Calculated properties

MgScPdNi [F-43m], neutral Pd vacancy, 32-atom cell, from the pure elements
functional: OFR2
remark: doubtful: it includes the strain energy of another functional's geometry
formation energy: 1.75 eV

Sn3Ge3STe5 [P1, No. 1], neutral S_Sn defect (next to 2 S and 4 Te), 24 atoms per supercell, pure elements as reference
functional: r²SCAN
formation energy: 1.22 eV

HfTi2SnS8 [P3m1, No. 156], neutral V_S defect (site 6 of 8), 36 atoms per supercell, pure elements as reference
functional: MACE-MPA-0+D3(BJ) (machine-learned potential)
formation energy: 1.98 eV

Sr2In [I4/mmm, No. 139], neutral V_Sr defect, in the indium-rich limit, using a cell of 27 atoms
functional: GGA-PBEsol
formation energy: 1.10 eV

MgLa4Zn [P4/mmm, No. 123], neutral V_Zn defect, 24 atoms per supercell, pure elements as reference
functional: PET-OMat-S (machine-learned potential)
formation energy: 1.15 eV

GaB2P3 [Cm], neutral P vacancy (site 1 of 6), 24-atom cell, from the pure elements
functional: LDA
remark: doubtful: it includes the strain energy of another functional's geometry
formation energy: 4.21 eV

KSO4 [P-1], neutral K vacancy, 24-atom cell, from the pure elements
functional: r²SCAN
formation energy: 5.96 eV

Ti2Mn4Al3 [P-3m1], neutral Ti-on-Al antisite (next to 8 Mn and 6 Ti), 36-atom cell, from the pure elements
functional: GGA-PBEsol
formation energy: 0.33 eV

Pd2Ag5 [C2/m, No. 12], neutral V_Ag defect (site 3 of 3), in the silver-rich limit, using a cell of 28 atoms
functional: r²SCAN
formation energy: 1.11 eV

W3MoS2Te6 [Pmm2], neutral S vacancy, 24-atom cell, from the pure elements
functional: rVV10
formation energy: 3.55 eV

ScAlCl6 [R3, No. 146], neutral Al_Sc defect, 32 atoms per supercell, pure elements as reference
functional: rev-vdW-DF2
formation energy: 2.35 eV

Al6P2As3Sb [Pm], neutral Sb-on-P antisite (site 1 of 2), 72-atom cell, from the pure elements
functional: r²SCAN
formation energy: 1.12 eV

In2GaP2As [Cm], neutral Ga vacancy, 36-atom cell, from the pure elements
functional: r²SCAN
formation energy: 4.42 eV

CoAl6Si2 [P31m, No. 157], neutral V_Al defect (12-fold site), 27 atoms per supercell, pure elements as reference
functional: GGA-PBEsol
formation energy: 1.66 eV

Sr2Pd4PAs3 [P-4m2, No. 115], neutral Pd_As defect (4-fold site), 40 atoms per supercell, pure elements as reference
functional: MS-B86bl
remark: doubtful: it includes the strain energy of another functional's geometry
formation energy: 1.24 eV

BaMg2MnSe4 [P2_1/m, No. 11], neutral V_Mn defect, 32 atoms per supercell, pure elements as reference
functional: N12
remark: doubtful: it includes the strain energy of another functional's geometry
formation energy: 0.51 eV